| compound | space group | system | method | result |
|---|---|---|---|---|
| Ca2Pd3Al | #166 | - | G0W0@r2SCAN | hot-electron lifetime at 2 eV (G0W0) 7.3 fs; electron λ_inel (2 eV, G₀W₀) 2.7 nm; electron λ_inel (5 eV, G₀W₀) 0.6 nm; quasihole lifetime at 2 eV from one-shot GW 14.5 fs; inelastic scattering length of holes at 2 eV in the G0W0 approximation 3.3 nm |
| (1 0 1)-oriented V3Cr2B6 surface | #65 | without spin polarization | r²SCAN | E_vac − EF 4.8 eV |
| N2S3O | #9 | wavelength: 1550 | at 1550 nm, r2SCAN carried to HSE06's gap by Miller's rule | maximum phase-matched effective nonlinear coefficient at 1550 nm 3.91 pm/V; d_eff²/n³ for phase-matched SHG at 1550 nm 2.54 pm²/V²; powder SHG coefficient at 1550 nm 7.88 pm/V; max. d_SHG (all polarizations parallel, λ = 1550 nm) 15.01 pm/V |
| Mg4Te3S | #215 | - | DD-r2SCANH with spin-orbit coupling | calculated band gap 3.4 eV |
| AlSbO3 | R-3 | - | HSE06+D3 | calculated band gap 3.7 eV |
| (3 0 1)-oriented Nb4Pd5 surface | #139 | - | r²SCAN | E_vac − EF 4.7 eV |
| SrAlGeH | #156 | - | r²SCAN | atomic volume 19 Å³ per atom |
| strontium indate | #62 | - | r2SCAN+rVV10 | net spin moment 0.0 μB per atom |